Compound & Space group & Case & Method & Remark & Result \\
\hline
abstraction VCl$_4$(g) + SiH$_3$(g) → VCl$_3$(g) + SiH$_3$Cl(g) & - & - & ωB97X-D3(BJ) & - & V–Cl interatomic distance for the bond that reacts in the first reactant 2.12 Å; V–Cl Mayer bond order in the first reactant (reacting bond) 1.20; q$_{Hirshfeld}$(V) in the first reactant 0.34 e \\
FeCl$_2$ + Cl channel of gas-phase FeCl$_3$ dissociation & - & - & B2GP-PLYP-D3(BJ)//ωB97X-D3(BJ) & not checked against measurements & bond dissociation energy (BDE) at 0 K 2.16 eV \\
WOBr* dissociation to WO* + Br* at the (110) surface of tungsten & - & - & rev-vdW-DF2 & this method missed its lab check & activation energy from the adsorbed reactant 0.54 eV \\
wet-etch step in which aqueous F⁻ breaks the Hf-O bond of the HfO$_2$ cluster model Hf(OH)$_3$-OHf(OH)$_3$ & - & no further explicit waters, etchant at 1 mol/L, a path on which the metal first binds the new group & ωB97M-V/SMD//B3LYP-D4 & this method missed its lab check; the metal has fewer neighbors than in many solids, so may react far more easily than its film; the metal may hold too few waters; with so few waters the separated reactants lie too high, so the etchant seems too reactive; ωB97M-V's barriers on metals are below measured ones; forms with a further bridge, which can be much lower, were left out & gas-phase electronic energy term in the Gibbs free energy barrier ΔG‡ at 25 °C 123.3 kJ mol⁻¹; implicit solvation term in ΔG‡ (25 °C) -4.8 kJ mol⁻¹; ZPE correction to the activation free energy at 25 °C -6.8 kJ mol⁻¹; ΔH‡_thermal (25 °C, excl. ZPE) -3.3 kJ mol⁻¹; contribution of the entropy of activation to ΔG‡ at 25 °C (−TΔS‡) 5.2 kJ mol⁻¹ \\
the gas-phase dissociative electron attachment e⁻ + WCp(NO) → WCp⁻ + NO & - & - & r2SCAN-D4//ωB97X-D3(BJ) & not checked against measurements; a ground state's spin is unsure & thermochemical threshold E$_{th}$(0 K) 3.49 eV \\
diamond cubic elemental silicon & Fd$\bar{3}$m & Sn–Ga complex ($\mathrm{Sn_{Si}}$–$\mathrm{Ga_{Si}}$), charge 0, spin 1/2, about C3v symmetry, nucleus: Si with 3 Si at 2.34 to 2.36 Å and 1 Ga at 2.36 Å, 3.94 Å from the atom with the most spin, mean of 3 alike & DD-PBE0 on HSE06 geometries & probably depends on the cell's size; the isotropic part lacks core polarization & isotropic ²⁹Si hyperfine parameter A$_{iso}$ 0.80 MHz; anisotropic part b of the silicon-29 hyperfine interaction (where A∥ = a + 2b) -3.01 MHz \\
β-gallia & - & C dopant on an O site ($\mathrm{C_{O}}$), O site type: 3 × Ga at mean 1.87 Å, spin polarization 0 μB at q = 0 and 1 μB at q = -1 & DD-r2SCAN & one vibration describes it poorly; from an extrapolated curve; such values missed their lab check & S (q = -1, from the q = 0 geometry) 86 \\
gas-phase ligand exchange Ru(CH3)Cp(CO)2 + BH3 → RuHCp(CO)2 + BH2CH3 & - & - & transition-state theory with Eckart tunneling on ωB97M-V//ωB97X-D3(BJ) & not checked against measurements & high-pressure-limit log₁₀(reaction efficiency per collision) at 100 °C -15.4; high-pressure-limit log₁₀(reaction efficiency per collision) at 200 °C -13.1; high-pressure-limit log₁₀(reaction efficiency per collision) at 300 °C -11.6; high-pressure-limit log₁₀(reaction efficiency per collision) at 400 °C -10.5 \\